Simulation summary

With RPBE, we obtain for diffusion of the Mo self-interstitial along the (103)[010] symmetric tilt grain boundary in C11b MoSi2 (remark: not checked against measurements) an E_m along [010] of 1.51 eV, an E_m along [-301] of 3.23 eV, an excess migration barrier over bulk for the easiest direction of 0.25 eV and a migration barrier in the easiest direction minus the bulk's, plus the segregation energy of -1.87 eV.
Calculations on cadmium-doped wurtzite ZnO (25% of cation sites) (ε = +2% (biaxial), (0001) film, Zn36Cd12O48 SQS supercell, collective wurtzite-to-wurtzite inversion via the layered-hexagonal geometry) with LDA (remark: the same calculation in r2SCAN+rVV10 missed its lab check; real films switch at far lower fields) yield an intrinsic coercive field for forward switching, from the steepest slope of the energy path of 19.3 MV/cm and a theoretical intrinsic coercivity from the steepest slope of the polarization-reversal path, backward of 19.4 MV/cm.